Simulation summary

Calculations on orthorhombic Pb2ZrTiO6 (PZT 50/50) (No. 25) ((010) in-plane biaxial strain of -1.2%) with DFT-PBE yield a theoretical band gap of 2.41 eV.